r²SCAN-D4//ωB97X-D3(BJ) predicts that the gas-phase ionizing electron–AsH(CF3) collision yielding H + As(CF3)⁺ + 2e with the ion in a rearranged structure (remark: not checked against measurements) has an E_th (thermochemical, 0 K) of 11.45 eV.
B2GP-PLYP-D3(BJ)//ωB97X-D3(BJ) gives the dissociative (e,2e) reaction of gas-phase WF3(OH) leading to neutral WF2(OH) and the F⁺ ion (remark: not checked against measurements; a ground state's spin is unsure) an E_th (thermochemical, 0 K) of 22.92 eV.
CCSD(T)//ωB97X-D3(BJ) predicts that the dissociative (e,2e) reaction of gas-phase AsI2 leading to neutral AsI and the I⁺ ion (remark: not checked against measurements) has an E_th (thermochemical, 0 K) of 12.11 eV.
r²SCAN-D4//ωB97X-D3(BJ) predicts that the gas-phase DEA reaction C2H5I + e⁻ → C2H5⁻ + I (parent molecule: iodoethane) (remark: not checked against measurements) has an E_th (thermochemical, 0 K) of 2.62 eV.
CCSD(T)//ωB97X-D3(BJ) gives the gas-phase dissociative ionization e⁻ + SiF2(OiPr) → SiF2⁺ + OiPr + 2 e⁻ (remark: not checked against measurements) an E_th (thermochemical, 0 K) of 13.74 eV.
r²SCAN-D4//ωB97X-D3(BJ) predicts that the gas-phase DEA reaction CF3I + e⁻ → CF3 + I⁻ (remark: not checked against measurements) has an E_th (thermochemical, 0 K) of -0.82 eV.
B2GP-PLYP-D3(BJ)//ωB97X-D3(BJ) gives the gas-phase dissociative ionization e⁻ + RuBr → Ru + Br⁺ + 2 e⁻ (remark: not checked against measurements; an atom's spin-orbit lowering may be too small) an E_th (thermochemical, 0 K) of 14.91 eV.
CCSD(T)//ωB97X-D3(BJ) gives the gas-phase dissociative electron attachment e⁻ + CoF(CO) → Co(CO)⁻ + F (remark: not checked against measurements) an E_th (thermochemical, 0 K) of 4.60 eV.
ωB97M-V//ωB97X-D3(BJ) gives the gas-phase ion-pair formation e⁻ + SiMe2(NC4H8) → SiMe2⁻ + NC4H8⁺ (rearranged) + e⁻ (ligand: pyrrolidino) (remark: not checked against measurements) an E_th (thermochemical, 0 K) of 7.61 eV.
B2GP-PLYP-D3(BJ)//ωB97X-D3(BJ) gives the gas-phase dissociative electron attachment e⁻ + TaCl4(StBu) → TaCl3(StBu) + Cl⁻ (remark: not checked against measurements) an E_th (thermochemical, 0 K) of 0.09 eV.
r²SCAN-D4//ωB97X-D3(BJ) gives the gas-phase reaction e + RhH → H⁺ + Rh + 2e (remark: not checked against measurements; a ground state's spin is unsure; an atom's spin-orbit lowering may be too small) an E_th (thermochemical, 0 K) of 16.55 eV.
PBE0-D3(BJ)//ωB97X-D3(BJ) gives electron-impact polar dissociation of Si(SiH3) gas to SiH3⁻ + Si⁺ (remark: not checked against measurements) an E_th (thermochemical, 0 K) of 9.39 eV.
ωB97M-V//ωB97X-D3(BJ) gives the gas-phase DEA reaction SFCl + e⁻ → SF + Cl⁻ (remark: not checked against measurements) an E_th (thermochemical, 0 K) of -0.73 eV.
r²SCAN-D4//ωB97X-D3(BJ) predicts that the gas-phase dissociative electron attachment e⁻ + SiF3(OMe) → SiF3 + OCH3⁻ (remark: not checked against measurements) has an E_th (thermochemical, 0 K) of 3.66 eV.
r²SCAN-D4//ωB97X-D3(BJ) predicts that the gas-phase dissociative electron attachment e⁻ + GaMe2(NH3) → GaMe(NH3) + CH3⁻ (remark: not checked against measurements) has an E_th (thermochemical, 0 K) of 1.79 eV.
ωB97M-V//ωB97X-D3(BJ) predicts that the gas-phase dissociative ionization e⁻ + GaMe2(PH3) → GaMe(PH3) + CH3⁺ + 2 e⁻ (remark: not checked against measurements) has an E_th (thermochemical, 0 K) of 11.22 eV.
PBE0-D3(BJ)//ωB97X-D3(BJ) predicts that the gas-phase dissociative electron attachment e⁻ + i-C3F7CN → (CF3)2CCN + F⁻ (parent molecule: heptafluoroisobutyronitrile) (remark: not checked against measurements) has an E_th (thermochemical, 0 K) of 0.70 eV.
PBE0-D3(BJ)//ωB97X-D3(BJ) predicts that the gas-phase ion-pair formation e⁻ + VO(OMe)3 → VO(OMe)2⁻ + OCH3⁺ (rearranged) + e⁻ (remark: not checked against measurements) has an E_th (thermochemical, 0 K) of 9.63 eV.
CCSD(T)//ωB97X-D3(BJ) gives the dipolar dissociation (DD) channel e⁻ + AlH(OH)2 → H⁻ + [Al(OH)2]⁺ + e⁻ (gas phase) (remark: not checked against measurements; a structure keeps a stray imaginary mode) an E_th (thermochemical, 0 K) of 10.20 eV.
r²SCAN-D4//ωB97X-D3(BJ) predicts that the gas-phase dissociative electron attachment e⁻ + AlMe(iPr) → AlMe + iPr⁻ (remark: not checked against measurements) has an E_th (thermochemical, 0 K) of 1.91 eV.
r²SCAN-D4//ωB97X-D3(BJ) gives the gas-phase dissociative ionization e⁻ + SiH3(dmp) → SiH2(dmp) + H⁺ + 2 e⁻ (dmp: 3-dimethylaminopropyl) (remark: not checked against measurements) an E_th (thermochemical, 0 K) of 17.22 eV.
B2GP-PLYP-D3(BJ)//ωB97X-D3(BJ) predicts that the gas-phase ion-pair formation e⁻ + Mo(iPrCp)2 → Mo(iPrCp)⁺ (rearranged) + iPrCp⁻ + e⁻ (remark: not checked against measurements) has an E_th (thermochemical, 0 K) of 9.39 eV.
PBE0-D3(BJ)//ωB97X-D3(BJ) gives the gas-phase dissociative electron attachment e⁻ + SiF(NMe2)2 → Si(NMe2)2 + F⁻ (remark: not checked against measurements) an E_th (thermochemical, 0 K) of 1.45 eV.
ωB97M-V//ωB97X-D3(BJ) predicts that the gas-phase dissociative ionization e⁻ + BMeEt → BEt⁺ (rearranged) + CH3 + 2 e⁻ (remark: not checked against measurements) has an E_th (thermochemical, 0 K) of 11.69 eV.
r²SCAN-D4//ωB97X-D3(BJ) predicts that the gas-phase dissociative ionization e⁻ + Mo(MeCp)(CO)(NO) → Mo(MeCp)(CO) + NO⁺ + 2 e⁻ (remark: not checked against measurements; a ground state's spin is unsure) has an E_th (thermochemical, 0 K) of 13.34 eV.
B2GP-PLYP-D3(BJ)//ωB97X-D3(BJ) predicts that the gas-phase dissociative ionization e⁻ + PCl2(OtBu) → PCl(OtBu)⁺ + Cl + 2 e⁻ (remark: not checked against measurements) has an E_th (thermochemical, 0 K) of 10.42 eV.
PBE0-D3(BJ)//ωB97X-D3(BJ) gives the gas-phase dissociative electron attachment e⁻ + C5F12 → n-C4F9 + CF3⁻ (parent molecule: perfluoropentane) (remark: not checked against measurements) an E_th (thermochemical, 0 K) of 2.09 eV.
B2GP-PLYP-D3(BJ)//ωB97X-D3(BJ) predicts that dissociative electron attachment to gas-phase ZrH3(SH) yielding rearranged ZrH2(SH)⁻ and H (remark: not checked against measurements) has an E_th (thermochemical, 0 K) of -0.25 eV.
ωB97M-V//ωB97X-D3(BJ) predicts that the dipolar dissociation (DD) channel e⁻ + NiI(NH2) → [NH2]⁻ + [NiI]⁺ + e⁻ (gas phase) (remark: not checked against measurements; a ground state's spin is unsure) has an E_th (thermochemical, 0 K) of 10.71 eV.
B2GP-PLYP-D3(BJ)//ωB97X-D3(BJ) predicts that the THF-loss channel leading to SnCl4⁻ in gas-phase DEA to SnCl4·THF (thf: tetrahydrofuran) (remark: not checked against measurements) has an E_th (thermochemical, 0 K) of -1.85 eV.
CCSD(T)//ωB97X-D3(BJ) predicts that the F⁻ + Sb channel in DEA to gaseous SbF (remark: not checked against measurements) has an E_th (thermochemical, 0 K) of 0.73 eV.
CCSD(T)//ωB97X-D3(BJ) gives the dipolar dissociation (DD) channel e⁻ + BiOCl → Cl⁻ + [BiO]⁺ + e⁻ (gas phase) (remark: not checked against measurements) an E_th (thermochemical, 0 K) of 7.34 eV.